{"compound": "amorphous carbon-doped silicon oxide (SiCOH) with a methyl/Si molar ratio of unity (represented by Si22C22O33H66)", "system": "one HCl molecule, guest in the most stable position of one cell, its centre 2.69 Å from the nearest atom of the empty glass, nearest guest–host pair H–O at 1.84 Å", "method": "r2SCAN+rVV10", "remark": "not checked against measurements; the glass is a bond-switching model", "solution energy (from the free gas, negative if bound) [eV]": -0.48, "zero-point correction to the solution energy [eV]": 0.05}
{"compound": "hexagonal C1 W1", "space_group": "P-6m2, no. 187", "system": "interstitial O, H2O/H2 atmosphere at 1 bar per gas, in the absence of compound formation", "method": "r2SCAN", "remark": "not checked against measurements", "log10 of the solubility in O atoms per host atom (100 °C)": -61.8, "log10 of the solubility in O atoms per host atom (400 °C)": -35.5, "log10 of the solubility in O atoms per host atom (800 °C)": -23.2}
{"compound": "TaN", "space_group": "P-6m2", "system": "randomly placed Ta vacancies, 2.9 per 100 lattice sites, or 6% of the Ta sites, atoms at rest, averaged over directions", "method": "r2SCAN + Kubo-Greenwood on PBEsol geometries", "remark": "not checked against measurements; the cells have too few levels near the Fermi level for a sure extrapolation; unreliable and perhaps mostly an artifact, as the method gives even the perfect crystal a sizable resistivity; the host has few or slow carriers, so it may be off severalfold", "residual resistivity [μΩ cm]": 705, "residual resistivity per defect concentration [μΩ cm per % of sites]": 240}
{"compound": "gas-phase dissociative ionization e⁻ + HfCp2F2 → HfCp2F⁺ + F + 2 e⁻", "method": "ωB97M-V//ωB97X-D3(BJ)", "remark": "not checked against measurements", "thermochemical threshold energy at 0 K [eV]": 12.06}
{"compound": "bare Cu(111) surface relative to amorphous SiO2 with 4.1 OH nm⁻²", "system": "initial uptake of tetrakis(ethylmethylamido)hafnium after the inhibitor pyridine (100 Pa; a full layer wherever it stays), gas-phase precursor at a pressure of 10 Pa", "method": "transition-state theory on r2SCAN+rVV10 (no better than guessing on published processes)", "remark": "this method missed its lab check on sticking probabilities; first steps on ideal surfaces, not a film's selectivity; one patch of a glass that a learned potential made; the slab has a lower form; this approach missed its lab check on selectivity; uptake on Cu(111) is rough; uptake on SiO2 may be too high", "log10 of the uptake rate on Cu(111) over that on SiO2 (150 °C)": -30.4, "log10 of the uptake rate on Cu(111) over that on SiO2 (250 °C)": -26.2, "log10 of the uptake rate on Cu(111) over that on SiO2 (350 °C)": 0.0}
{"compound": "gas-phase dissociation SiH2Et⁻ → SiH2⁻ + C2H5", "method": "ωB97M-V//ωB97X-D3(BJ)", "remark": "not checked against measurements", "dissociation energy at 0 K [eV]": 2.77}
{"compound": "InGaZnO4 (amorphous, quench rate = 3 K/ps)", "system": "Zn atom (neighbours O at 1.92, 1.96, 1.99 and 2.20 Å; H at 1.68 Å; nearest metal Ga at 2.99 Å; 1.68 Å from the defect) at interstitial H (charge 0; as H on metal; nearest metals Zn at 1.7 Å, Ga at 2.1 Å, Ga at 2.6 Å, In at 2.9 Å and In at 3.3 Å)", "method": "HSE06 on r2SCAN geometries", "remark": "a learned potential made the glass; the structure isn't a minimum in HSE06; the isotropic part lacks core polarization; this form is never the stable one in HSE06", "isotropic ⁶⁷Zn hyperfine coupling [MHz]": -62.1, "principal ⁶⁷Zn hyperfine value (smallest in size) [MHz]": -43.2, "principal ⁶⁷Zn hyperfine value (middle in size) [MHz]": -60.1, "principal ⁶⁷Zn hyperfine value (largest in size) [MHz]": -82.9}
{"compound": "a-In–Ga–Zn–O with cation ratio In:Ga:Zn = 1:4:1", "system": "Ga atom (bonded to 6 O; 3.71 Å from the defect) at interstitial H (charge -1; as H on metal; nearest metals Ga at 1.6 Å, Ga at 2.9 Å, Ga at 3.1 Å, In at 3.2 Å and In at 3.2 Å)", "method": "LAK on r2SCAN geometries", "remark": "such values missed their lab check; a learned potential made the glass; usually not the lowest form at this charge; includes a lasting rearrangement of the glass", "quadrupole coupling C_Q of ⁷¹Ga [MHz]": -20.2}
{"compound": "amorphous In-Zn mixed oxide with a molar In-to-Zn ratio of 1:3", "system": "O atom (of a hydroxyl; neighbours Zn at 1.98 Å (which has 4 O), Zn at 2.05 Å (4 O), Zn at 2.21 Å (4 O); H at 0.969 Å; 0.97 Å from the defect) at interstitial H (charge +1; as a hydroxyl; nearest metals Zn at 2.4 Å, Zn at 2.4 Å, Zn at 2.5 Å, Zn at 2.9 Å and Zn at 2.9 Å)", "method": "r2SCAN with half a core hole", "remark": "such values missed their lab check; a learned potential made the glass", "shift of the onset of the O K-edge absorption (relative to the same atom without the defect) [eV]": 2.38, "shift of the centroid of the O K-edge absorption (relative to the same atom without the defect) [eV]": 1.03}
{"compound": "gaseous Ti(SH)2", "system": "name: bis(sulfanyl)titanium", "method": "CCSD(T)//ωB97X-D3(BJ)", "remark": "not checked against measurements; a ground state's spin is unsure", "adiabatic electron affinity [eV]": 1.42}
{"compound": "isolated system of one neutral neon atom and one neutral germanium atom", "system": "lowest electronic state found, relative to the separated-atom limit", "method": "scalar-relativistic MP2", "remark": "not checked against measurements; less sure, as one determinant describes the pair poorly", "interaction energy (0.7 Å apart) [eV]": 229.9}
{"compound": "baddeleyite-type HfO2", "system": "substitutional N impurity at the O site neighboring a substitutional Ca impurity at the Hf site, charge +2, at a 3-fold site of O, C1 symmetry, local vibrational mode: the 2nd highest of 2, an asymmetric O-N-O stretch", "method": "PBEsol at r2SCAN's lattice", "remark": "its lab check passed, but had no case like this", "harmonic wavenumber [cm-1]": 894}
{"compound": "fluorinated rutile SnO2(110) surface with 4.7 terminal and 4.7 bridging F atoms per nm²", "system": "etch step *SnF + HCl(g) → *SnF-Cl + H (on 1 F) (HCl splitting its H-Cl bond), surface area of 1.29 nm² per cell", "method": "r2SCAN+rVV10", "remark": "sensitive to the slab's thickness", "Bader charge of the reacting O atom at the transition state [e]": -1.29, "Bader charge of the reacting Sn atom at the transition state [e]": 2.58, "Bader charge of the reacting Cl atom at the transition state [e]": -0.41, "Bader charge of the reacting H atom at the transition state [e]": 0.50}
{"compound": "a-Ga2O3", "system": "O atom (bonded to 3 Ga; 3.52 Å from the defect) at interstitial H (charge +1; as a hydroxyl; nearest metals Ga at 2.4 Å, Ga at 2.5 Å, Ga at 2.7 Å, Ga at 3.1 Å and Ga at 3.3 Å)", "method": "r2SCAN", "remark": "such values missed their lab check; a learned potential made the glass; includes a lasting rearrangement of the glass", "quadrupole coupling C_Q of ¹⁷O [MHz]": 5.25, "field-gradient asymmetry η": 0.71}
{"compound": "gas-phase dissociative electron attachment e⁻ + SnMe3(SiCl3) → SnMe2(SiCl3) + CH3⁻", "method": "PBE0-D3(BJ)//ωB97X-D3(BJ)", "remark": "not checked against measurements", "thermochemical threshold energy at 0 K [eV]": 2.90}
{"compound": "single Co adatom on 1.5% biaxially tensile-strained Cu(111)", "method": "r2SCAN+rVV10", "remark": "not checked against measurements", "hopping diffusion barrier in the easiest direction [eV]": 0.043}
{"compound": "amorphous AlN with one added Ga atom", "system": "defect charge +1, EF at mid-gap, mean over cells (lowest-energy site in each)", "method": "PBEsol on r2SCAN geometries", "remark": "not checked against measurements; a learned potential made the glass", "solution energy (against bulk Ga) [eV]": 0.86, "solution energy (against a free Ga atom) [eV]": -2.20}
{"compound": "solid Ga(C3H9Sb)Cl3 (C3H9Sb has SMILES [CH3][Sb]([CH3])[CH3])", "system": "molecular crystal, SG Pnma, 4 f.u./primitive cell", "method": "r2SCAN-D4//rev-vdW-DF2", "remark": "the same calculation in rev-vdW-DF2 missed its lab check on differences between like compounds; melting and decomposition are ignored; this method overstates metal-organics' vapor pressures, on average over tenfold; a very soft mode may overstate the entropy and pressure", "log10 of the vapor pressure in Pa (25 °C)": -3.1, "log10 of the vapor pressure in Pa (100 °C)": 0.9, "log10 of the vapor pressure in Pa (150 °C)": 2.8, "log10 of the vapor pressure in Pa (200 °C)": 4.2, "sublimation temperature at a vapor pressure of 1 Torr [K]": 404}
{"compound": "Langmuir–Hinshelwood step Al(N(CH3)2)3* + TiBr4* → Al(N(CH3)2)3Br* + TiBr3* on the Al-terminated Al3Ti(110) slab", "method": "harmonic transition-state theory on RPBE//rev-vdW-DF2", "remark": "the program warned about an electronic state", "log10 of the forward rate constant in s⁻¹ (200 °C, per site at unit coverages)": 0.7, "log10 of the forward rate constant in s⁻¹ (300 °C, per site at unit coverages)": 2.9, "log10 of the forward rate constant in s⁻¹ (400 °C, per site at unit coverages)": 4.4, "log10 of the backward rate constant in s⁻¹ (300 °C, per site at unit coverages)": 8.0}
{"compound": "α-cristobalite SiO2(101) at a hydroxyl coverage of 4.9 nm⁻² (one OH per silanol Si)", "system": "reaction O-SiH3* + H → O-SiH2* + H2 (hydrogen abstraction by a radical; following O-H* + SiH3(NiPr2) → O-SiH3* + HNiPr2; the grafted Si is bonded to one O of the surface), in-plane supercell area of 1.63 nm²", "method": "HSE06-D3(BJ)//r2SCAN+rVV10 with a CCSD(T) cluster correction", "remark": "not checked against measurements", "activation barrier (from the adsorbed state) [eV]": 0.05, "transition-state energy (relative to the separated reactants) [eV]": 0.02, "reverse barrier (from the adsorbed products) [eV]": 0.59, "overall barrier (largest rise from any state to a later one, desorption included) [eV]": 0.08}
{"compound": "bare Co(0001)", "system": "reaction [C6H5N]H* + Ru(EtCp)2 → [C6H5N]Ru(EtCp)* + EtCpH (Ru(EtCp)2 = bis(ethylcyclopentadienyl)ruthenium) at a full inhibitor layer of aniline (bound by aniline → C6H6N* + ½ H2; 2.0 per nm²), 1.47 nm² cell", "method": "optB88-vdW//r2SCAN+rVV10", "remark": "not checked against measurements", "transition-state energy (relative to the separated reactants) [eV]": 1.27, "activation barrier (from the adsorbed state) [eV]": 2.56, "reaction energy (from the separated reactants to the adsorbed products) [eV]": 1.12, "reaction energy (from the separated reactants to the separated products) [eV]": 0.16}
{"compound": "etch reaction in which H2SO4 in water breaks the Zn-O bond of Zn(OH)(H2O)2-OZn(OH)(H2O)2 (a cluster mimicking IGZO, ITO or another oxide of In, Ga, Zn or Sn)", "system": "3 extra explicit H2O, [preassociated etchant] = 1 M, via initial coordination of the entering group to the metal", "method": "ωB97M-V/C-PCM//B3LYP-D4", "remark": "this method missed its lab check; includes the metal's uptake of water; the metal may hold too few waters; forms with a further bridge, which can be much lower, were left out", "Gibbs energy of the reactant complex relative to the separated reactants (25 °C) [kJ/mol]": -123.6, "Gibbs energy of the first transition state relative to the separated reactants (Zn-O forms, 25 °C) [kJ/mol]": -117.6, "Gibbs energy of the intermediate relative to the separated reactants (with the bond whole and a new group other than water on the metal, 25 °C) [kJ/mol]": -141.7, "Gibbs energy of the second transition state relative to the separated reactants (Zn-O breaks and H transfer, 25 °C) [kJ/mol]": -105.7, "Gibbs energy of the product complex relative to the separated reactants (25 °C) [kJ/mol]": -111.0}
{"compound": "rutile TiO2 with 4 interstitial H and 1 Ti vacancy in 8 formula units", "system": "most stable configuration found, cell and ions fully relaxed, P1 symmetry, ideal rutile axes (a ≤ b)", "method": "PBEsol", "remark": "not checked against measurements; the cell is polar, so this may be a frozen ferroelectric's response; undoped rutile TiO2 comes out much too soft; includes local shifts around the defects", "ionic polarization from formal charges [μC/cm²]": 14.7}
{"compound": "perovskite (BaTiO3)_8 containing 4 substitutional Sn at Ti positions", "system": "one quasi-random cell, stress-free, space group Cc", "method": "HSE06 on r2SCAN+rVV10 geometries", "remark": "not checked against measurements", "calculated band gap [eV]": 4.34}
{"compound": "CH3CCH(ads) → CH2CCH(ads) + H(ads) on Al-terminated θ-phase CuAl2(001)", "method": "harmonic transition-state theory on RPBE//rev-vdW-DF2", "log10 of the forward rate constant in s⁻¹ (200 °C)": 0.5, "log10 of the forward rate constant in s⁻¹ (300 °C)": 2.6, "log10 of the forward rate constant in s⁻¹ (400 °C)": 4.0, "log10 of the backward rate constant in s⁻¹ (300 °C, per site at unit coverages)": 5.1, "log10 of the reaction probability per collision from the gas (300 °C)": -1.1}
{"compound": "cubic In2 Li1 Pt1", "space_group": "Fm-3m, no. 225", "system": "r2SCAN lattice parameters and atomic positions", "method": "PBEsol + Boltzmann transport with a constant mean free path", "remark": "the same calculation in r2SCAN missed its lab check", "ordinary weak-field Hall coefficient at 295 K (negative if electron-like) [×10⁻¹⁰ m³/C]": 2.69}
{"compound": "isolated slab with 8 metal-atom layers built from bulk ferroelectric Pca21 Hf0.5Zr0.5O2 in the (111) orientation", "system": "polar axis c, Hf and Zr in alternate planes, in-plane lattice relaxed, with areas as cut, bare", "method": "one-shot HSE06 on r2SCAN+rVV10 orbitals and geometries", "remark": "not checked against measurements; the k-mesh can miss a band edge", "electron affinity (from the bulk band edge, polarization's positive face) [eV]": 0.61, "electron affinity (from the bulk band edge, polarization's negative face) [eV]": 3.90}
{"compound": "clean molybdenum (110) surface", "system": "ordered monolayer of the amine C4H11N (R-NH2 → RNH2*, R = butyl), Γ = 3.58 molecules nm⁻², 1/cell", "method": "rev-vdW-DF2", "remark": "this kind of calculation missed its lab check; such tilts were far too large", "tilt of the tails from the surface normal [degrees]": 59}
{"compound": "clean NiAl(110) surface", "system": "surface Al atom (bonded to 6 Ni and 3 Al, and to 2 O of the adsorbate; 0.1 Å above the adsorbate-free surface's top heavy atom) beside reacted H2O2 (split into 2 × OH (on Al and Ni)), adsorbed at an areal density of 1.08/nm²", "method": "RPBE ΔSCF on r2SCAN+rVV10 geometries", "remark": "its lab check passed, but had no case like this; other products may be lower", "core-level Al 2p3/2 binding-energy shift (relative to the substrate's own line) [eV]": 1.14}
{"compound": "the reaction 2 Ru(CO)5(g) + 3 SiH4(g) → Ru2Si3(s) + 10 CO(g) + 6 H2(g)", "method": "ωB97M-V with measured sublimation enthalpies and rev-vdW-DF2's formation energy of the solid", "remark": "this method missed its lab check", "reaction enthalpy at 298 K [eV]": -0.64}
{"compound": "gaseous Si(SiH3)F3", "system": "name: trifluoro(silyl)silane", "method": "B2GP-PLYP-D3(BJ)//ωB97X-D3(BJ)", "remark": "not checked against measurements; the ion is at best metastable", "adiabatic electron affinity [eV]": -0.13, "anion vertical detachment energy [eV]": 1.38}
{"compound": "trigonal LiNbO3", "system": "interstitial H", "method": "HSE06", "remark": "a lower state may be missing; the host's gap is unsure; not checked against measurements", "transition level above valence band (+1/0) [eV]": 4.51, "transition level below conduction band (+1/0) [eV]": 0.72}